crystal & case & functional & remark & result \\
\hline
a-SiO$_{2}$ (4.1 OH/nm²) & reaction MoOF4 → MoOF3* + F* at a full inhibitor layer of (dimethylamino)trimethylsilane (bound by SiMe3(NMe2) + H* → SiC3H9* + C2H7N; 2.8 per nm²), supercell area 1.45 nm², p$_{gas}$ = 10 Pa & transition-state theory on optB88-vdW//r2SCAN+rVV10 & not checked against measurements; an unconfirmed saddle; one patch of a glass that a learned potential made; the slab has a lower form; with estimated vibrations & base-10 logarithm of the unimolecular rate constant from the adsorbed state in s⁻¹ at 400 °C 1.7 \\
amorphous Si3N4 with 4.3 NH2 and 4.3 NH per nm² & reaction N-H* + HfCp2Cl2 → N-Hf(C5H5)2Cl* + HCl (HfCp2Cl2 = dichlorobis(cyclopentadienyl)hafnium) at a full inhibitor layer of acetic acid (bound by AcOH + NH2* → C2H3O2* + NH3; 4.3 per nm²), less one molecule per cell,, 1.16 nm² cell, gas at 10 Pa & transition-state theory on ωB97M-V//r2SCAN+rVV10 & not checked against measurements; its edge-sharing tetrahedra may be unusually reactive; one patch of a glass that a learned potential made; the slab has a lower form; with estimated vibrations & base-10 logarithm of the unimolecular rate constant from the adsorbed state in s⁻¹ at 250 °C -17.2 \\